Calculated properties

NiCu3Al2 (P3m1)
functional: MACE-MPA-0 (machine-learned potential)
E_f: -0.05 eV per atom

SrAsO3 (C2/m)
functional: SevenNet-l3i5 (machine-learned potential)
E_f: -1.89 eV per atom

Cu3AsS4 (I-42m), Mo_As defect, 1 in 4
functional: GGA-PBEsol
density of electronic states g(E) within roughly 0.4 eV on either side of the Fermi level: 0.274 states/eV per atom

Pd2Au6Al, (100) film, about 14 Å thick (on the ordered crystal's own axes), with Cu for the outermost Au
functional: HISS+SOC
density of electronic states g(E) within roughly 0.2 eV on either side of the Fermi level: 0.246 states/eV per atom

cinnabar-type CdTe (P3121), Al substituting for Cd, 1 in 12
functional: GGA-PBEsol
remark: doubtful
substitution energy: 0.72 eV

SrAu3 (R-3m)
functional: AM05
calculated band gap: 0.00 eV

TiFeP (P-62m)
functional: BLYP
density of electronic states g(E) within roughly 0.4 eV on either side of the Fermi level: 0.750 states/eV per atom

LiLa2FeO6 (R-3), P_Fe defect, 1 in 4
functional: MS0
remark: not the ground state; doubtful: it includes the strain energy of another functional's geometry
substitution energy: -3.30 eV

LiLaGe2 (001) surface (Pnma), 16.2 Å film
functional: r²SCAN+SOC
electron work function: 3.42 eV

Hf2TiSnS8 (C2/m), 2D sheet, 2 layers
functional: MVS
valence band maximum below the vacuum level: 7.00 eV

Y2Au3AgGa4 (P-4m2), neutral Au_Ga defect (site 3 of 3), 30-atom cell
functional: r²SCAN+SOC
density of electronic states g(E) within roughly 0.4 eV on either side of the Fermi level: 0.419 states/eV per atom

CaSnF6 (001) surface (Fm-3m), 4.2 Å film
functional: HSE
calculated minimum direct band gap: 7.732 eV

Y4Zn3Al (10-10) surface (R-3m), 7.2 Å film
functional: GGA-PBEsol
density of electronic states g(E) within roughly 0.2 eV on either side of the Fermi level: 1.060 states/eV per atom

CaLaPdAu, (110) thin film, about 10 Å thick, with Cu for the outermost Au
functional: GGA-PBEsol
electron work function: 2.69 eV

Sr2Ni3 (Cmce)
functional: mBEEF
calculated band gap: 0.00 eV

Ti3Pd2Al2 (R-3m)
functional: r²SCAN
density of electronic states g(E) within roughly 0.4 eV on either side of the Fermi level: 0.520 states/eV per atom
spin polarisation near the Fermi level: 25.05 %
highest spin magnetic moment among all atomic sites: 1.291 μ_B

CaZnIn4, (110) thin film, about 13 Å thick (on the ordered crystal's own axes), with Mg for the outermost Ca
functional: GAM
electron work function: 3.89 eV

Cd3HgSeTe3 (010) surface (Cm), 11.3 Å film
functional: HSE
calculated band gap: 1.65 eV

Ba2LaZrO6 (C2/m), neutral O vacancy (4-fold site), 30-atom cell, from the pure elements
functional: HSE
remark: doubtful: it includes the strain energy of another functional's geometry
formation enthalpy: -2.14 eV

SnSi3C2Ge2 (C2), neutral Ge vacancy, 32-atom cell, from the pure elements
functional: PET-OMat-S (machine-learned potential)
formation enthalpy: 2.02 eV

rhombohedral KNbO3 (R3m), Ta substituting for K, 1 in 7
functional: GGA-PBEsol
remark: doubtful: the moment doesn't fit the electron count, so bands are partly filled on this k-mesh
net spin magnetisation per cell: 1.372 μ_B
highest spin magnetic moment among all atomic sites: 0.332 μ_B

MgTiZn6 (P4/mmm), Cd_Mg defect, 1 in 4
functional: vdW-DF2
remark: doubtful: it includes the strain energy of another functional's geometry
substitution energy: 0.94 eV

Ag2Ga2S3Te (C2), As_S defect (site 1 of 2), 1 in 12
functional: GGA-PBEsol
remark: doubtful
net spin magnetisation per cell: 0.221 μ_B
highest spin magnetic moment among all atomic sites: 0.053 μ_B

MgBi4O8 (P-1), F_O defect (next to 3 Bi), 1 in 16
functional: HSE
remark: doubtful: it includes the strain energy of another functional's geometry
substitution energy: -1.67 eV